First-principles data

crystal, case, theory, remark, result
α-cristobalite SiO2(101) with 4.9 single silanols per nm², "band of the antisymmetric Si-O stretch of O bonded to two Si (one mode per cell) at the reacting site before the step O-SiMe3* + [AlMe2(OiPr)]2 → O-Al2Me3(OiPr)2* + SiMe4 (earlier: SiMe3(NMe2) binds at O-H and loses NMe2 as HNMe2), 1.6 nm² cell", PBEsol, "not checked against measurements; rough, from few k-points", "infrared intensity per cell, sum of the two in-plane polarizations 9.7 km/mol"
clean Si(001)-(2×1) surface, "band of the wag of GeH2 bonded to Ge (mixed with the rock of GeH2 bonded to Ge; the lower in wavenumber of 2 such; one mode per cell) at the reacting site after the step Ge2H6(g) → Ge2H5* + H* (at the two atoms of one dimer (bare Ge and bare Ge)), 2.4 nm² per periodic cell", PBEsol, not checked against measurements; the product may have lower forms, "integrated IR absorption intensity per cell, polarised along the surface normal 12 km/mol"
uncovered (111) face of rhodium, "band of the in-plane vibration of H bonded to three Rh (the higher in wavenumber of 2 such; 2 modes per cell) at the reacting site after the step H2 → H* + H* (H2 dissociates at a bond to H), 1.0 nm² per periodic cell", rev-vdW-DF2, not checked against measurements; the product may have lower forms, "integrated IR absorption intensity per cell, polarised along the surface normal 0.1 km/mol"
amorphous InGaZnO4 with 6.9 OH per nm², "band of the Ga-O stretch of OH bonded to Ga (one mode per cell) at the reacting site before the step O-H* + O-SiMe2(NMe2)* → (O)2SiMe2* + HNMe2 (earlier: SiMe2(NMe2)2 binds at O-H and loses NMe2 as HNMe2), 1.2 nm² cell", PBEsol, "not checked against measurements; one small patch, and a learned potential made the glass", "integrated IR absorption intensity per cell, polarised along the surface normal 18 km/mol"
"OH-covered monoclinic HfO2(-111) (2.3 terminal OH nm⁻², 2.3 bridging OH nm⁻²)", "band of the Hf-O stretch of O bonded to Hf and Mo (mixed with the antisymmetric Hf-O stretch of O bonded to three Hf and Mo; Mo-O stretch of O bonded to three Hf and Mo; one mode per cell) at the reacting site before the step O-MoO2Cl* + H2O → O-MoO2(OH)* + HCl (earlier: MoO2Cl2 binds at O-H and loses Cl as HCl), 1.3 nm² per periodic cell", r2SCAN+rVV10, "not checked against measurements; less sure, as it couples to atoms that were held", "integrated IR absorption intensity per cell, polarised along the surface normal 14 km/mol"
bare Mo(110), "band of the skeletal bend at C bonded to two C, Mo and N (mixed with the Mo-C stretch of C bonded to two C, Mo and N; the highest in wavenumber of 3 such; one mode per cell) at the reacting site after the step aniline → NHPh* + H* (aniline dissociates at a bond to H), 1.1 nm² cell", r2SCAN+rVV10, not checked against measurements; the product may have lower forms, "integrated IR absorption intensity per cell, polarised along the surface normal 0.1 km/mol"
H-terminated Ge(110) (one H per surface Ge atom), "band of the bend of GeH bonded to three Ge (24 modes per cell), 1.4 nm² per periodic cell", rev-vdW-DF2, not checked against measurements, "integrated IR absorption intensity per cell, polarised along the surface normal 15 km/mol"
β-Si3N4(0001) with NH2 and NH coverages of 6.0 and 6.0 nm⁻², "band of the rock of CH3 bonded to N (the higher in wavenumber of 2 such; 3 modes per cell) at the reacting site after the step N-H* + Hf(NMe2)4 → N-Hf(NMe2)3* + HNMe2, 1.5 nm² per periodic cell", r2SCAN+rVV10, not checked against measurements; the product may have lower forms, "integrated IR absorption intensity per cell, polarised along the surface normal 14 km/mol"